We ran PBEsol on HSE06 geometries on indium on the hafnium site in o-hafnium(IV) oxide (Pca2_1) (charge 0, spin 1/2, about C1 symmetry, nucleus: Hf with 7 O at 2.05 to 2.20 Å, 2.14 Å from the atom with the most spin) (remark: a lower, rearranged state exists; the electron may be partly the host's own; the isotropic part lacks core polarization) and found that its isotropic hyperfine coupling constant of ¹⁷⁷Hf is -8.13 MHz and its ¹⁷⁷Hf anisotropic hyperfine parameter b (A∥ = a + 2b) is -0.14 MHz.